- ScSi (Cmcm), 0.2 at.% excess Si: r2SCAN + transition-state theory with r2SCAN vibrations (remark: this method missed its lab check on diffusion in compounds; a lower path may exist) Arrhenius activation energy at 300 °C of the net-transport (not tracer) diffusivity of Si (along a) 2.13 eV, log10 of the net-transport (not tracer) diffusivity of Si in cm²/s at 100 °C (along a) -34.8, log10 of the net-transport (not tracer) diffusivity of Si in cm²/s at 300 °C (along a) -24.8, log10 of the net-transport (not tracer) diffusivity of Si in cm²/s at 400 °C (along a) -22.0, prefactor of the net-transport (not tracer) diffusivity of Si (along a) 9e-07 cm²/s, activation volume of the net-transport (not tracer) diffusivity of Si (along a) 1.29 atomic volumes